Formula & Symmetry & Case & Method & Remark & Result & measured \\
\hline
orthorhombic mercuric oxide & - & - & r2SCAN+D3(BJ) & - & onset energy of strong light absorption (abs. coeff. 10/μm) 2.821 eV; reflectance at 589 nm 21.65 %; real refractive index (589 nm) 2.717; optical constant k at λ = 589 nm 0.236; real refractive index (193 nm) 1.824; optical constant k at λ = 193 nm 1.062 & refractive index = 2.37 (yellow) \\
NiYF$_5$(110) slab & C2/c, no. 15 & 10.1 Å thick film & BEEF-vdW & not the ground state & magnetic moment per atom 0.29 μB/atom & - \\
SnTaS$_2$Se$_2$ & P-3m1, no. 164 & - & rev-vdW-DF2 & - & mean density of states in a window of roughly ±0.4 eV centred on E$_F$ 0.314 states/eV per atom & - \\
Cu$_2$La$_2$O$_5$ & P4$_2$/m, no. 84 & La-site Hf ($\mathrm{Hf_{La}}$), sublattice concentration 1/8 & WC & doubtful: it includes the strain energy of another functional's geometry & substitution energy -0.21 eV & - \\